Calculations on a Pb₄SnSe₅(010) slab (space group R3̄m, no. 166) (4.3 Å slab) with PBE yield an electron affinity (EA) of 3.26 eV. With r2SCAN+rVV10, we obtain for Ti4NbRu5 (space group P4/m) (remark: doubtful) a near-Fermi-level density of states (DOS, window half-width ≈ 0.2 eV) of 0.291 states/eV per atom. Calculations on a LaNiGa₂(100) slab (space group Cmmm, no. 65) (8.5 Å slab) with r2SCAN yield a WF of 3.78 eV. Calculations on a two-dimensional (2D) nanosheet of PbSiAs₂ (space group R3m, no. 160) (2-layer stack) with r2SCAN+D3(BJ) (remark: doubtful) yield a WF of 3.62 eV. Calculations on AlScO₃ (space group C2/m, no. 12) with BLYP (remark: doubtful) yield a conduction-band effective mass of 1.50 m₀. With PBE, we obtain for a Cl_O center (site 1 of 4) in LaYTa₂O₈ (space group P2, no. 3) (6.25% Cl-doped) a total spin magnetic moment of the cell of 1 μ_B and a largest on-site spin moment of 0.553 μ_B. With SevenNet-l3i5 (machine-learned potential), we obtain for Mg₂Sn₃Ge₃O₈ (space group Pm, no. 6) a Γ-point frequency of the computational cell's topmost phonon branch of 564.0 cm-1. Calculations on the (110) surface of LaNO4 (space group I41/amd) (10.0 Å film) with PBE yield an IP of 6.09 eV. With PBE, we obtain for a ZrTi₂N₃(110) slab (space group I4/mmm, no. 139) (4.4 Å slab) a mean nearest-neighbor separation of 2.100 Å, an extent of the slab's atomic coordinates along the surface normal of 2.251 Å and a minimum nearest-neighbour distance of 2.064 Å. With PBE, we obtain for a CrMoCN(112̄0) slab (space group P3m1, no. 156) (5.6 Å slab) (remark: doubtful) a WF of 4.21 eV. Calculations on a Zn_Co center in cobalt aluminum oxide spinel (sublattice concentration 1/4) with PBEsol yield a total spin magnetic moment of the cell of 3 μ_B and a largest on-site spin moment of 2.436 μ_B. Calculations on a zinc-blende cadmium(II) oxide(110) slab (10.8 Å slab) with PBEsol yield an IP of 5.77 eV. Calculations on a two-dimensional (2D) nanosheet of BiSbSeTe₂ (space group C2/m, no. 12) (3-layer stack) with PBE+D3 yield a conduction-band effective mass of 0.08 m₀. With PBE, we obtain for In₄Al₄P₄Sb₃As (space group R3m, no. 160) a cell volume per atom of 27.4 A^3/atom. Calculations on a two-dimensional (2D) nanosheet of ordered In₀.₇₅Ga₀.₂₅Se (space group Pm, no. 6) (2-layer stack) with LDA (remark: doubtful) yield an IP of 5.73 eV. Calculations on the (001) surface of W2MoSi6 (space group C222) (6.6 Å film) with PBEsol yield a WF of 4.35 eV.